tetragonal Mg4VO5 (space group I4/m) / DFT-HSE06 / energy of formation -2.73 eV/atom
CsCu4S3 (space group P4/mmm) / DFT-r2SCAN / energy of formation -0.53 eV/atom
Al2GeSe (space group I-42d) / DFT-r2SCAN / energy of formation -0.44 eV/atom
orthorhombic Be(OH)2 (space group P212121) / DFT-r2SCAN / energy of formation -1.83 eV/atom; vs expt.: formation enthalpy -216.5 kcal/mol (beta, 298 K)
AgBr2Cl (space group P21/m) / DFT-r2SCAN / energy of formation -0.30 eV/atom
Mn12Fe17 (space group Fmm2) / DFT-r2SCAN / energy of formation 0.17 eV/atom
monoclinic Ca4AsCl5 (space group C2/m) / DFT-r2SCAN / energy of formation -2.43 eV/atom
monoclinic Ti4CN (space group P21/c) / DFT-r2SCAN / energy of formation -1.11 eV/atom
BaIn2P2 (space group P63/mmc) / r²SCAN+rVV10 / energy of formation -0.76 eV/atom
KCu4Se3 (space group P4/mmm) / DFT-r2SCAN / energy of formation -0.45 eV/atom
rhombohedral Bi2Ge3Se6 (space group R-3m) / rev-vdW-DF2 / energy of formation -0.30 eV/atom
rhombohedral Na3Au3As2 (space group R-3m) / r²SCAN+rVV10 / energy of formation -0.41 eV/atom
1T-Nb2CS2 / vdW-DF3-opt2 / energy of formation -1.00 eV/atom
orthorhombic Y2Ir2Ge (space group Immm) / DFT-r2SCAN / energy of formation -0.92 eV/atom
Sr3Au8 (space group Immm) / DFT-r2SCAN / energy of formation -0.65 eV/atom
orthorhombic Y2Ru (space group Pnma) / DFT-r2SCAN / energy of formation -0.28 eV/atom